First-principles data

Crystal & System & Method & Remark & Result \\
\hline
β-Ga$_2$O$_3$ (C2/m) with 2.78% F occupancy of the O sublattice (N_F = 1.6×10²¹ cm⁻³) & periodic array of neutral dopants, site beside 3 Ga (1 of them tetrahedral), at the undoped r2SCAN lattice, site symmetry m, no spin-orbit coupling & TASK on r2SCAN geometries & not checked against measurements; another form is close in energy, and other methods may prefer it & doping-induced valence band edge shift (aligned at the host cores) -0.048 eV; retained spectral weight at the valence band maximum (VBM) 93 %; atom-projected weight of F at the valence band edge E$_V$ 0.1 %; shift of the conduction band minimum on doping, referenced to the host atomic cores -0.166 eV; Bloch character retained by the conduction band edge 99 %; F-projected weight of the conduction-band edge 0.8 % \\
SiGe (space group F-43m) doped with In to 1.5×10²¹ cm⁻³ (6.25% substitution of Ge) & ordered alloy, periodic array of neutral dopants, at the undoped r2SCAN lattice, no spin-orbit coupling & TASK on r2SCAN geometries & not checked against measurements & doping-induced valence band edge shift (aligned at the host cores) 0.286 eV; retained spectral weight at the valence band maximum (VBM) 89 %; atom-projected weight of In at the valence band edge E$_V$ 8.3 %; shift of the conduction band minimum on doping, referenced to the host atomic cores 0.115 eV; Bloch character retained by the conduction band edge 97 %; In-projected weight of the conduction-band edge 2.6 % \\